Relaxed structures from a DFT study of P on Cl's site in free-standing monolayer BiOCl

They can include metastable forms and reference structures, such as a clean host or a free molecule. Learned potentials proposed many of the starting structures, and made any amorphous part.

A slab (Bi50Cl49O50P, charge +1, net moment 1 μB), relaxed in HSE06:
150
Lattice="19.2772 0 0 0 19.2772 0 0 0 21" pbc="T T F"
Cl 7.722 3.902 7.826
Cl 11.566 3.876 7.804
Cl 15.409 3.902 7.826
Cl 0.114 7.623 7.825
Cl 3.743 7.623 7.826
Cl 7.676 7.714 7.837
Cl 15.456 7.714 7.837
Cl 11.566 7.752 7.808
Cl 7.661 11.564 7.848
Cl 11.566 11.566 7.823
Cl 15.471 11.564 7.847
Cl 7.685 15.416 7.842
Cl 11.566 15.391 7.817
Cl 15.447 15.416 7.841
Cl 7.732 19.26 7.818
Cl 11.566 19.27 7.801
Cl 15.4 19.26 7.818
Cl 0.103 0.131 7.895
Cl 3.754 0.131 7.895
Cl 0.026 11.585 7.864
Cl 3.831 11.585 7.864
Cl 0.039 15.454 7.876
Cl 3.817 15.454 7.876
Cl 0.026 3.846 7.958
Cl 3.831 3.846 7.957
Bi 5.812 1.922 9.231
Bi 9.651 1.91 9.173
Bi 13.482 1.91 9.173
Bi 17.321 1.923 9.232
Bi 5.79 5.77 9.245
Bi 9.641 5.813 9.176
Bi 13.492 5.813 9.176
Bi 17.342 5.77 9.246
Bi 1.927 5.992 9.162
Bi 9.638 9.656 9.205
Bi 13.495 9.656 9.205
Bi 9.635 13.49 9.218
Bi 13.497 13.49 9.218
Bi 9.641 17.326 9.194
Bi 13.492 17.326 9.194
Bi 1.927 1.83 9.326
Bi 1.927 9.743 9.267
Bi 5.783 9.662 9.264
Bi 17.349 9.661 9.264
Bi 1.928 13.533 9.278
Bi 5.773 13.504 9.254
Bi 17.36 13.503 9.254
Bi 1.928 17.337 9.305
Bi 5.798 17.339 9.263
Bi 17.334 17.339 9.263
O 11.566 1.927 10.442
O 9.662 3.872 10.432
O 13.471 3.872 10.432
O 11.566 5.814 10.448
O 9.658 19.264 10.439
O 13.475 19.263 10.439
O 4.009 1.924 10.534
O 7.764 1.928 10.482
O 15.369 1.928 10.482
O 19.123 1.923 10.535
O 5.885 3.871 10.504
O 17.248 3.871 10.505
O 0.039 5.729 10.531
O 3.816 5.728 10.531
O 7.742 5.807 10.473
O 15.39 5.808 10.473
O 1.927 7.735 10.482
O 5.758 7.694 10.5
O 9.639 7.742 10.461
O 13.494 7.742 10.461
O 17.374 7.694 10.5
O 7.689 9.643 10.48
O 15.443 9.643 10.48
O 0.011 9.651 10.518
O 3.844 9.651 10.518
O 11.566 9.661 10.452
O 1.928 11.593 10.529
O 5.772 11.57 10.503
O 9.624 11.566 10.481
O 13.508 11.566 10.481
O 17.361 11.57 10.503
O 3.858 13.52 10.534
O 7.7 13.496 10.493
O 11.566 13.478 10.464
O 15.433 13.496 10.493
O 19.274 13.52 10.534
O 1.928 15.448 10.545
O 5.783 15.443 10.513
O 9.642 15.404 10.473
O 13.491 15.404 10.473
O 17.349 15.442 10.513
O 7.734 17.329 10.475
O 11.566 17.327 10.459
O 15.398 17.329 10.476
O 3.861 17.375 10.527
O 19.271 17.374 10.527
O 5.85 19.265 10.493
O 17.282 19.264 10.493
O 1.928 0.056 10.584
O 1.927 3.15 11.424
Bi 7.833 3.858 11.725
Bi 11.567 3.866 11.697
Bi 15.3 3.858 11.725
Bi 7.73 7.722 11.729
Bi 11.567 7.721 11.714
Bi 15.403 7.722 11.729
Bi 11.566 11.565 11.732
Bi 11.566 15.42 11.729
Bi 7.761 19.271 11.728
Bi 11.567 19.269 11.704
Bi 15.372 19.271 11.728
Bi 3.932 0.045 11.808
Bi 19.2 0.044 11.808
Bi 0.004 7.692 11.773
Bi 3.852 7.692 11.772
Bi 3.866 11.573 11.794
Bi 7.72 11.576 11.759
Bi 15.413 11.576 11.759
Bi 19.267 11.573 11.794
Bi 3.872 15.444 11.795
Bi 7.733 15.419 11.756
Bi 15.399 15.418 11.756
Bi 19.261 15.443 11.795
Bi 4.134 3.859 11.901
Bi 18.999 3.859 11.904
P 1.926 2.178 12.818
Cl 9.686 1.943 13.113
Cl 13.445 1.943 13.113
Cl 9.667 5.803 13.116
Cl 13.465 5.803 13.116
Cl 1.928 9.637 13.146
Cl 5.772 9.636 13.139
Cl 9.633 9.646 13.118
Cl 13.498 9.646 13.119
Cl 17.36 9.637 13.139
Cl 9.635 13.48 13.129
Cl 13.496 13.48 13.129
Cl 9.666 17.337 13.12
Cl 13.466 17.337 13.12
Cl 5.919 1.926 13.199
Cl 17.214 1.927 13.199
Cl 1.926 5.81 13.171
Cl 5.828 5.797 13.192
Cl 17.304 5.797 13.193
Cl 1.928 13.514 13.167
Cl 5.793 13.5 13.152
Cl 17.34 13.5 13.152
Cl 1.928 17.43 13.176
Cl 5.83 17.36 13.159
Cl 17.303 17.36 13.16

A slab (Bi50Cl49O50P, charge +1, net moment 1 μB), relaxed in HSE06:
150
Lattice="19.2772 0 0 0 19.2772 0 0 0 21" pbc="T T F"
Cl -0.001 -0.001 7.416
Cl 3.809 0.014 7.63
Cl 0.015 3.804 7.629
Cl 15.395 3.869 7.632
Cl 15.438 11.517 7.638
Cl 11.569 11.568 7.642
Cl 3.869 15.395 7.631
Cl 11.518 15.437 7.637
Cl 15.393 15.393 7.603
Cl 19.257 15.353 7.594
Cl 15.353 19.256 7.595
Cl 11.493 0.022 7.656
Cl 7.623 0.092 7.74
Cl 11.511 3.845 7.69
Cl 0.093 7.62 7.741
Cl 11.557 7.676 7.66
Cl 15.467 7.666 7.654
Cl 0.022 11.492 7.656
Cl 3.844 11.51 7.689
Cl 7.676 11.557 7.659
Cl 7.668 15.467 7.653
Cl 7.604 3.848 7.812
Cl 3.921 3.919 7.809
Cl 3.848 7.603 7.812
Cl 7.683 7.683 7.76
Bi 1.658 1.66 8.687
Bi 13.435 1.902 9.016
Bi 17.232 1.915 8.963
Bi 13.491 5.782 9.026
Bi 17.352 5.802 9.029
Bi 13.49 9.646 9.032
Bi 1.902 13.436 9.016
Bi 17.328 13.449 9.01
Bi 5.783 13.491 9.025
Bi 9.646 13.491 9.032
Bi 13.481 13.482 9.02
Bi 1.914 17.232 8.962
Bi 13.449 17.329 9.01
Bi 17.26 17.262 8.974
Bi 5.801 17.353 9.028
Bi 9.622 17.354 9.05
Bi 9.622 1.929 9.091
Bi 9.648 5.838 9.119
Bi 1.93 9.624 9.091
Bi 5.838 9.648 9.118
Bi 9.649 9.648 9.063
Bi 17.354 9.623 9.05
Bi 5.78 2.044 9.221
Bi 2.043 5.782 9.222
Bi 5.797 5.797 9.26
O 19.197 1.832 10.132
O 1.834 19.196 10.133
O 17.315 15.392 10.243
O 15.392 17.315 10.243
O 19.223 17.304 10.204
O 17.303 19.223 10.205
O 9.607 -0.001 10.342
O 11.557 1.913 10.316
O 15.389 1.902 10.263
O 13.482 3.841 10.287
O 17.306 3.818 10.264
O 11.584 5.774 10.329
O 15.42 5.771 10.288
O 9.713 7.739 10.314
O 13.503 7.707 10.293
O 17.37 7.676 10.32
O 0 9.607 10.342
O 15.428 9.613 10.294
O 7.739 9.714 10.314
O 11.59 9.663 10.305
O 17.346 11.54 10.288
O 1.912 11.557 10.316
O 5.774 11.584 10.328
O 9.663 11.59 10.305
O 13.506 11.563 10.281
O 3.841 13.482 10.286
O 7.707 13.503 10.292
O 11.563 13.506 10.281
O 15.411 13.476 10.274
O 19.254 13.469 10.273
O 1.902 15.389 10.262
O 5.771 15.42 10.287
O 9.613 15.427 10.294
O 13.475 15.411 10.275
O 3.819 17.305 10.263
O 11.54 17.346 10.288
O 7.676 17.37 10.319
O 13.468 19.254 10.274
O 5.718 0.009 10.37
O 3.669 1.883 10.362
O 7.708 1.953 10.425
O 1.883 3.666 10.362
O 9.644 3.852 10.384
O 0.01 5.717 10.371
O 1.954 7.708 10.426
O 3.852 9.645 10.384
O 7.757 5.812 10.489
O 5.812 7.758 10.488
O 5.82 3.904 10.601
O 3.905 5.82 10.602
P 2.72 2.717 11.372
Bi 19.211 19.211 11.383
Bi 15.355 3.831 11.541
Bi 15.399 7.705 11.543
Bi 15.411 11.556 11.549
Bi 3.831 15.355 11.54
Bi 7.704 15.399 11.543
Bi 11.555 15.411 11.549
Bi 15.391 15.392 11.534
Bi 19.237 15.397 11.512
Bi 15.396 19.238 11.513
Bi 19.07 3.844 11.555
Bi 11.609 3.864 11.591
Bi 11.587 7.73 11.572
Bi 19.256 7.718 11.601
Bi 3.865 11.609 11.591
Bi 7.73 11.587 11.571
Bi 11.57 11.571 11.562
Bi 19.262 11.565 11.569
Bi 3.841 19.069 11.552
Bi 7.715 19.256 11.601
Bi 11.564 19.262 11.569
Bi 7.875 3.86 11.696
Bi 7.745 7.745 11.718
Bi 3.861 7.876 11.696
Bi 4.399 4.398 12.333
Cl 13.516 1.9 12.942
Cl 17.33 1.88 12.914
Cl 13.538 9.644 12.948
Cl 1.901 13.517 12.941
Cl 9.644 13.537 12.948
Cl 13.511 13.51 12.935
Cl 17.341 13.499 12.925
Cl 1.883 17.33 12.914
Cl 13.498 17.34 12.925
Cl 17.342 17.341 12.882
Cl 9.665 1.895 13.017
Cl 17.394 5.637 12.969
Cl 13.538 5.742 12.958
Cl 9.787 5.804 13.009
Cl 17.357 9.607 12.957
Cl 1.895 9.664 13.017
Cl 9.722 9.722 12.987
Cl 5.803 9.789 13.008
Cl 5.743 13.538 12.958
Cl 5.64 17.392 12.967
Cl 9.607 17.357 12.956
Cl 5.62 1.922 13.098
Cl 1.924 5.616 13.099
Cl 6.372 6.378 13.584

A slab (Bi50Cl49O50P, net moment 2 μB), relaxed in HSE06:
150
Lattice="19.2772 0 0 0 19.2772 0 0 0 21" pbc="T T F"
Cl 0.011 0.015 7.838
Cl 7.72 0.016 7.807
Cl 11.566 0.002 7.815
Cl 3.84 3.845 7.839
Cl 15.418 3.842 7.81
Cl -0.001 3.856 7.83
Cl 7.704 3.862 7.823
Cl 11.566 3.855 7.815
Cl 0.015 7.718 7.81
Cl 3.859 7.707 7.823
Cl 7.7 7.7 7.813
Cl 11.563 7.709 7.811
Cl 15.413 7.72 7.814
Cl 0 11.567 7.815
Cl 3.856 11.568 7.816
Cl 7.71 11.563 7.811
Cl 11.567 11.566 7.809
Cl 15.424 11.57 7.811
Cl 3.839 15.41 7.807
Cl 7.723 15.41 7.815
Cl 11.57 15.424 7.81
Cl 15.433 15.432 7.813
Cl 19.272 15.426 7.823
Cl 3.861 19.274 7.829
Cl 15.43 19.273 7.823
Bi 1.927 1.929 9.232
Bi 5.786 1.9 9.229
Bi 9.638 1.922 9.212
Bi 13.494 1.933 9.212
Bi 17.349 1.952 9.226
Bi 1.906 5.787 9.226
Bi 5.796 5.793 9.203
Bi 9.647 5.784 9.209
Bi 13.5 5.788 9.212
Bi 17.36 5.773 9.233
Bi 1.922 9.639 9.212
Bi 5.782 9.646 9.209
Bi 9.644 9.643 9.21
Bi 13.497 9.636 9.208
Bi 17.345 9.634 9.212
Bi 1.934 13.496 9.211
Bi 5.789 13.5 9.212
Bi 9.636 13.496 9.207
Bi 13.49 13.49 9.21
Bi 17.35 13.487 9.209
Bi 1.956 17.345 9.228
Bi 9.632 17.344 9.212
Bi 13.487 17.35 9.209
Bi 17.34 17.339 9.202
Bi 5.769 17.365 9.235
O 1.929 0.003 10.502
O 5.824 0 10.459
O 9.634 0 10.466
O 0.002 1.93 10.502
O 3.854 1.927 10.504
O 7.716 1.94 10.479
O 11.566 1.928 10.47
O 15.417 1.919 10.478
O 1.926 3.853 10.501
O 5.782 3.862 10.482
O 9.643 3.861 10.473
O 13.498 3.855 10.467
O 17.319 3.857 10.466
O 0 5.816 10.465
O 3.858 5.785 10.48
O 7.712 5.782 10.468
O 11.569 5.785 10.468
O 15.416 5.792 10.478
O 1.937 7.717 10.477
O 5.782 7.712 10.468
O 9.637 7.712 10.468
O 13.49 7.715 10.467
O 17.341 7.717 10.478
O 0 9.636 10.466
O 3.86 9.644 10.472
O 7.711 9.637 10.467
O 11.565 9.639 10.466
O 15.418 9.643 10.468
O 1.928 11.567 10.471
O 5.785 11.57 10.468
O 9.641 11.564 10.466
O 13.494 11.568 10.466
O 17.348 11.564 10.468
O 3.855 13.498 10.465
O 7.717 13.489 10.467
O 11.57 13.492 10.466
O 15.422 13.497 10.468
O 19.272 13.489 10.473
O 1.915 15.416 10.477
O 5.795 15.414 10.479
O 9.645 15.417 10.466
O 13.496 15.422 10.466
O 17.351 15.422 10.468
O 3.855 17.307 10.458
O 7.719 17.338 10.479
O 11.564 17.348 10.468
O 15.421 17.351 10.468
O 19.274 17.351 10.482
O 13.49 19.273 10.472
O 17.35 19.273 10.48
Bi 11.554 0 11.728
Bi 3.908 3.912 11.711
Bi 7.739 3.859 11.728
Bi 11.577 3.856 11.728
Bi 15.433 3.861 11.727
Bi 3.858 7.739 11.728
Bi 7.718 7.72 11.721
Bi 11.57 7.712 11.725
Bi 15.422 7.712 11.735
Bi 19.271 7.7 11.727
Bi 0.001 11.557 11.729
Bi 3.855 11.579 11.728
Bi 7.713 11.571 11.725
Bi 11.567 11.567 11.724
Bi 15.421 11.563 11.725
Bi -0.002 15.394 11.728
Bi 3.866 15.439 11.725
Bi 7.712 15.421 11.736
Bi 11.563 15.421 11.725
Bi 15.416 15.415 11.72
Bi 19.222 19.224 11.711
Bi 7.695 19.269 11.724
Bi 15.394 19.275 11.727
Bi 3.789 0.066 11.828
Bi 0.046 3.812 11.807
Cl 5.769 1.903 13.148
Cl 9.647 1.941 13.128
Cl 13.487 1.915 13.129
Cl 17.357 1.95 13.146
Cl 1.907 5.782 13.145
Cl 5.764 5.768 13.138
Cl 9.635 5.781 13.126
Cl 13.482 5.792 13.129
Cl 17.324 5.812 13.137
Cl 1.942 9.648 13.128
Cl 5.782 9.636 13.125
Cl 9.634 9.634 13.124
Cl 13.486 9.646 13.126
Cl 17.341 9.651 13.129
Cl 1.913 13.484 13.128
Cl 5.794 13.48 13.128
Cl 9.648 13.484 13.126
Cl 13.499 13.498 13.124
Cl 17.351 13.497 13.126
Cl 5.818 17.311 13.137
Cl 9.653 17.339 13.128
Cl 1.952 17.356 13.147
Cl 13.497 17.352 13.125
Cl 17.368 17.367 13.138
P 1.936 1.92 13.193

A slab (Bi50Cl49O50P), relaxed in HSE06:
150
Lattice="19.2772 0 0 0 19.2772 0 0 0 21" pbc="T T F"
Cl 7.776 0.013 7.779
Cl 11.565 0.014 7.799
Cl 15.352 0.013 7.778
Cl 7.716 3.92 7.819
Cl 11.567 3.886 7.803
Cl 15.412 3.917 7.823
Cl 0.103 7.628 7.804
Cl 3.743 7.623 7.795
Cl 7.664 7.692 7.819
Cl 11.566 7.729 7.792
Cl 15.466 7.695 7.822
Cl 7.67 11.536 7.814
Cl 11.565 11.527 7.796
Cl 15.461 11.534 7.816
Cl 0.015 11.568 7.833
Cl 3.84 11.567 7.832
Cl 0.028 15.38 7.816
Cl 3.828 15.383 7.818
Cl 7.728 15.381 7.817
Cl 11.564 15.381 7.792
Cl 15.402 15.379 7.817
Cl 0.018 0.076 7.871
Cl 3.839 0.077 7.87
Cl 0.062 3.84 7.962
Cl 3.79 3.844 7.96
Bi 1.936 6.005 9.138
Bi 5.806 1.876 9.25
Bi 9.643 1.898 9.189
Bi 13.489 1.899 9.187
Bi 5.813 5.753 9.244
Bi 9.648 5.798 9.187
Bi 13.489 5.798 9.188
Bi 17.331 5.753 9.247
Bi 9.642 9.646 9.199
Bi 13.491 9.646 9.199
Bi 5.787 9.663 9.247
Bi 17.346 9.661 9.247
Bi 1.928 9.756 9.246
Bi 5.784 13.512 9.229
Bi 9.633 13.489 9.202
Bi 13.497 13.488 9.201
Bi 17.349 13.512 9.229
Bi 1.929 13.554 9.247
Bi 9.631 17.32 9.192
Bi 13.5 17.321 9.191
Bi 17.326 1.875 9.25
Bi 1.928 17.337 9.29
Bi 5.746 17.377 9.264
Bi 17.387 17.376 9.262
Bi 1.926 1.867 9.36
O 11.565 9.638 10.441
O 5.921 19.26 10.433
O 9.646 19.265 10.44
O 13.483 19.263 10.439
O 17.207 19.258 10.429
O 1.929 0.017 10.544
O 4 1.91 10.535
O 7.759 1.947 10.498
O 11.565 1.927 10.456
O 15.37 1.947 10.496
O 19.135 1.906 10.53
O 5.859 3.885 10.529
O 9.657 3.877 10.451
O 13.473 3.877 10.451
O 17.276 3.883 10.533
O 0.06 5.721 10.534
O 3.791 5.722 10.531
O 7.733 5.799 10.474
O 11.565 5.811 10.455
O 15.4 5.799 10.475
O 5.75 7.686 10.491
O 9.632 7.731 10.465
O 13.499 7.731 10.466
O 17.383 7.687 10.492
O 1.929 7.75 10.46
O 7.685 9.628 10.469
O 15.446 9.628 10.468
O 0.01 9.655 10.497
O 3.848 9.654 10.498
O 9.626 11.542 10.467
O 13.504 11.543 10.467
O 1.93 11.597 10.509
O 5.778 11.567 10.481
O 17.354 11.567 10.482
O 3.871 13.52 10.506
O 7.716 13.475 10.472
O 11.564 13.455 10.456
O 15.415 13.476 10.47
O 19.264 13.519 10.505
O 1.928 15.428 10.529
O 5.805 15.419 10.504
O 9.657 15.391 10.45
O 13.47 15.39 10.45
O 17.328 15.418 10.503
O 3.861 17.292 10.466
O 7.749 17.308 10.479
O 11.564 17.331 10.456
O 15.38 17.305 10.476
O 19.273 17.289 10.461
O 1.927 3.095 11.366
Bi 7.816 3.847 11.728
Bi 15.314 3.847 11.727
Bi 11.564 3.852 11.715
Bi 7.729 7.726 11.722
Bi 11.565 7.714 11.716
Bi 15.401 7.725 11.722
Bi 7.721 11.582 11.737
Bi 11.565 11.563 11.718
Bi 15.411 11.582 11.736
Bi 7.726 15.425 11.749
Bi 11.565 15.411 11.712
Bi 15.404 15.424 11.747
Bi 3.893 15.481 11.747
Bi 19.241 15.482 11.746
Bi 7.722 19.24 11.715
Bi 15.411 19.239 11.714
Bi 11.566 19.26 11.702
Bi 0.005 7.749 11.752
Bi 3.855 7.749 11.754
Bi 3.865 11.616 11.77
Bi 19.267 11.618 11.77
Bi 4.088 3.955 11.901
Bi 19.044 3.959 11.904
Bi 0.11 0.24 11.963
Bi 3.755 0.235 11.959
P 1.929 2.137 12.849
Cl 9.69 1.955 13.131
Cl 13.442 1.955 13.129
Cl 9.66 5.809 13.134
Cl 13.474 5.809 13.133
Cl 1.927 9.628 13.141
Cl 5.756 9.615 13.141
Cl 9.627 9.623 13.126
Cl 13.506 9.624 13.126
Cl 17.376 9.617 13.138
Cl 9.651 13.443 13.131
Cl 13.48 13.443 13.128
Cl 5.81 13.46 13.149
Cl 17.321 13.457 13.147
Cl 9.679 17.315 13.124
Cl 13.451 17.313 13.122
Cl 5.852 1.904 13.222
Cl 17.278 1.901 13.216
Cl 1.925 5.791 13.168
Cl 5.789 5.801 13.22
Cl 17.344 5.801 13.221
Cl 1.927 13.455 13.161
Cl 5.9 17.278 13.16
Cl 17.229 17.277 13.155
Cl 1.927 17.478 13.212

A slab (Bi50Cl49O50P), relaxed in HSE06:
150
Lattice="19.2772 0 0 0 19.2772 0 0 0 21" pbc="T T F"
Cl 7.774 0.018 7.78
Cl 11.566 0.018 7.798
Cl 15.358 0.018 7.779
Cl 7.717 3.928 7.821
Cl 11.566 3.887 7.803
Cl 15.416 3.927 7.821
Cl 0.107 7.635 7.802
Cl 3.748 7.635 7.802
Cl 7.67 7.699 7.821
Cl 11.566 7.736 7.791
Cl 15.463 7.699 7.821
Cl 7.67 11.544 7.817
Cl 11.567 11.536 7.796
Cl 15.462 11.544 7.817
Cl 0.015 11.574 7.835
Cl 3.84 11.574 7.835
Cl 0.027 15.392 7.82
Cl 3.826 15.393 7.821
Cl 7.728 15.386 7.819
Cl 11.566 15.388 7.794
Cl 15.406 15.387 7.819
Cl 0.016 0.085 7.874
Cl 3.837 0.084 7.871
Cl 0.064 3.852 7.964
Cl 3.79 3.852 7.965
Bi 1.928 6.011 9.138
Bi 9.644 1.905 9.187
Bi 13.488 1.905 9.188
Bi 5.809 5.757 9.245
Bi 9.644 5.805 9.186
Bi 13.488 5.805 9.186
Bi 17.326 5.756 9.245
Bi 5.785 9.667 9.25
Bi 9.641 9.652 9.2
Bi 13.491 9.652 9.2
Bi 17.348 9.667 9.25
Bi 1.928 9.762 9.247
Bi 5.785 13.516 9.232
Bi 9.634 13.493 9.203
Bi 13.498 13.493 9.203
Bi 17.348 13.516 9.232
Bi 9.632 17.325 9.193
Bi 13.501 17.326 9.193
Bi 5.808 1.875 9.251
Bi 17.325 1.875 9.25
Bi 1.928 13.557 9.253
Bi 1.928 17.338 9.293
Bi 5.745 17.379 9.265
Bi 17.388 17.378 9.265
Bi 1.929 1.872 9.364
O 9.659 3.881 10.45
O 13.474 3.881 10.449
O 11.566 9.645 10.442
O 5.923 19.265 10.432
O 9.647 19.269 10.44
O 13.485 19.269 10.44
O 17.21 19.265 10.432
O 1.928 0.025 10.548
O 4.001 1.915 10.537
O 11.566 1.93 10.454
O 19.131 1.916 10.537
O 7.759 1.953 10.496
O 15.373 1.953 10.496
O 5.858 3.894 10.532
O 17.275 3.894 10.532
O 0.063 5.73 10.532
O 3.792 5.731 10.532
O 7.736 5.805 10.473
O 11.566 5.816 10.455
O 15.397 5.805 10.473
O 5.752 7.693 10.493
O 9.634 7.738 10.465
O 13.498 7.737 10.464
O 17.381 7.693 10.492
O 1.927 7.758 10.461
O 7.687 9.634 10.47
O 15.446 9.634 10.469
O 0.008 9.661 10.499
O 3.847 9.661 10.499
O 9.628 11.55 10.468
O 13.505 11.55 10.468
O 1.928 11.603 10.512
O 5.78 11.573 10.484
O 17.353 11.572 10.484
O 3.87 13.525 10.509
O 7.716 13.482 10.473
O 11.566 13.462 10.457
O 15.416 13.482 10.473
O 19.263 13.524 10.509
O 1.927 15.434 10.533
O 5.805 15.424 10.507
O 9.658 15.397 10.453
O 13.474 15.397 10.453
O 17.329 15.424 10.507
O 3.86 17.296 10.468
O 7.75 17.312 10.48
O 11.566 17.336 10.456
O 15.383 17.312 10.48
O 19.273 17.296 10.467
O 1.928 3.101 11.367
Bi 7.819 3.851 11.728
Bi 11.566 3.861 11.713
Bi 15.313 3.851 11.728
Bi 7.729 7.731 11.722
Bi 11.566 7.719 11.716
Bi 15.404 7.73 11.721
Bi 7.721 11.585 11.739
Bi 11.566 11.568 11.719
Bi 15.412 11.585 11.739
Bi 11.566 15.416 11.714
Bi 7.723 19.243 11.715
Bi 15.409 19.244 11.715
Bi 11.565 19.266 11.702
Bi 0.005 7.75 11.754
Bi 3.852 7.75 11.755
Bi 3.866 11.62 11.774
Bi 19.267 11.62 11.773
Bi 7.729 15.429 11.75
Bi 15.403 15.429 11.75
Bi 3.894 15.485 11.75
Bi 19.24 15.486 11.751
Bi 4.091 3.96 11.9
Bi 19.042 3.959 11.9
Bi 0.106 0.243 11.965
Bi 3.75 0.242 11.967
P 1.928 2.145 12.854
Cl 9.689 1.961 13.129
Cl 13.444 1.961 13.129
Cl 9.661 5.812 13.133
Cl 13.472 5.812 13.133
Cl 1.928 9.634 13.142
Cl 5.76 9.625 13.141
Cl 9.628 9.631 13.126
Cl 13.505 9.63 13.126
Cl 17.372 9.625 13.14
Cl 9.652 13.45 13.132
Cl 13.481 13.451 13.131
Cl 9.681 17.321 13.125
Cl 13.452 17.32 13.125
Cl 5.853 1.912 13.221
Cl 17.279 1.913 13.22
Cl 1.927 5.807 13.168
Cl 5.789 5.808 13.22
Cl 17.343 5.809 13.218
Cl 1.927 13.46 13.164
Cl 5.811 13.463 13.151
Cl 17.321 13.463 13.151
Cl 5.9 17.284 13.161
Cl 17.232 17.285 13.16
Cl 1.926 17.487 13.218

A slab (Bi50Cl49O50P, charge -1, net moment 1 μB), relaxed in HSE06:
150
Lattice="19.2772 0 0 0 19.2772 0 0 0 21" pbc="T T F"
Cl 0.01 0.012 7.842
Cl 3.848 0.014 7.842
Cl 7.736 0.01 7.814
Cl 11.566 0.001 7.825
Cl 15.394 0.009 7.813
Cl 0.017 3.845 7.842
Cl 3.841 3.843 7.842
Cl 7.732 3.853 7.818
Cl 11.566 3.858 7.825
Cl 15.397 3.851 7.816
Cl 0.008 7.732 7.816
Cl 3.85 7.73 7.818
Cl 7.717 7.717 7.825
Cl 11.565 7.71 7.814
Cl 15.413 7.719 7.825
Cl 0 11.565 7.825
Cl 3.856 11.565 7.825
Cl 7.71 11.564 7.814
Cl 11.565 11.564 7.809
Cl 15.422 11.564 7.814
Cl 0.008 15.393 7.813
Cl 3.85 15.394 7.814
Cl 7.721 15.411 7.825
Cl 11.566 15.421 7.814
Cl 15.41 15.41 7.824
Bi 1.928 1.931 9.239
Bi 9.637 1.928 9.236
Bi 13.497 1.928 9.236
Bi 9.636 5.785 9.231
Bi 13.498 5.786 9.231
Bi 1.928 9.639 9.236
Bi 5.785 9.636 9.231
Bi 9.638 9.638 9.226
Bi 13.496 9.637 9.225
Bi 17.348 9.636 9.231
Bi 1.928 13.499 9.235
Bi 5.786 13.5 9.231
Bi 9.637 13.496 9.225
Bi 13.496 13.496 9.225
Bi 17.347 13.5 9.23
Bi 9.634 17.348 9.231
Bi 13.499 17.348 9.23
Bi 5.8 1.924 9.26
Bi 17.332 1.924 9.263
Bi 1.926 5.801 9.259
Bi 5.759 5.758 9.263
Bi 17.377 5.755 9.265
Bi 1.926 17.333 9.264
Bi 5.751 17.38 9.266
Bi 17.382 17.382 9.266
O 5.831 0.008 10.481
O 17.298 0.008 10.479
O 3.86 1.93 10.52
O 7.728 1.931 10.503
O 11.567 1.929 10.496
O 15.405 1.931 10.504
O 19.273 1.93 10.521
O 1.929 3.86 10.519
O 5.82 3.851 10.489
O 9.639 3.863 10.491
O 13.495 3.864 10.49
O 17.309 3.851 10.487
O 0.007 5.825 10.485
O 3.85 5.82 10.488
O 7.716 5.791 10.499
O 11.566 5.788 10.486
O 15.416 5.792 10.499
O 1.929 7.728 10.502
O 5.79 7.717 10.498
O 9.641 7.715 10.485
O 13.491 7.716 10.484
O 17.341 7.717 10.499
O 3.862 9.639 10.49
O 7.714 9.641 10.484
O 11.566 9.64 10.481
O 15.418 9.642 10.483
O 19.271 9.639 10.489
O 1.928 11.567 10.495
O 5.788 11.567 10.485
O 9.64 11.565 10.481
O 13.491 11.565 10.481
O 17.346 11.567 10.485
O 3.863 13.496 10.49
O 7.716 13.49 10.484
O 11.566 13.491 10.481
O 15.416 13.489 10.483
O 19.27 13.496 10.489
O 1.929 15.405 10.504
O 5.793 15.415 10.5
O 9.643 15.418 10.483
O 13.489 15.417 10.483
O 17.339 15.414 10.5
O 0.007 17.299 10.48
O 3.85 17.303 10.483
O 7.718 17.34 10.499
O 11.566 17.347 10.485
O 15.414 17.339 10.5
O 1.928 19.274 10.522
O 9.638 19.272 10.489
O 13.495 19.271 10.489
Bi 11.567 0 11.747
Bi 7.71 3.869 11.741
Bi 11.568 3.856 11.749
Bi 15.427 3.871 11.74
Bi 3.869 7.711 11.741
Bi 11.567 7.711 11.739
Bi 19.264 7.709 11.74
Bi 0 11.57 11.748
Bi 3.856 11.57 11.748
Bi 7.711 11.568 11.739
Bi 11.567 11.567 11.735
Bi 15.422 11.568 11.739
Bi 3.872 15.43 11.739
Bi 11.567 15.422 11.738
Bi 19.26 15.431 11.738
Bi 7.704 19.262 11.739
Bi 15.429 19.261 11.738
Bi 3.8 3.802 11.841
Bi 7.715 7.715 11.75
Bi 15.419 7.716 11.751
Bi 7.715 15.42 11.751
Bi 15.419 15.42 11.752
Bi 0.087 0.091 11.875
Bi 3.777 0.085 11.866
Bi 0.07 3.792 11.852
P 1.925 1.922 13.041
Cl 5.758 1.927 13.187
Cl 9.662 1.931 13.162
Cl 13.468 1.93 13.162
Cl 17.38 1.928 13.19
Cl 1.926 5.76 13.186
Cl 5.816 5.818 13.177
Cl 9.651 5.798 13.16
Cl 13.479 5.8 13.161
Cl 17.312 5.823 13.176
Cl 9.643 9.643 13.157
Cl 13.487 9.644 13.157
Cl 1.929 9.66 13.161
Cl 5.796 9.651 13.16
Cl 17.335 9.652 13.159
Cl 1.928 13.467 13.162
Cl 5.8 13.478 13.16
Cl 9.646 13.486 13.156
Cl 13.485 13.485 13.156
Cl 17.332 13.477 13.16
Cl 5.828 17.308 13.177
Cl 9.654 17.334 13.159
Cl 13.477 17.333 13.159
Cl 17.304 17.305 13.177
Cl 1.928 17.384 13.191
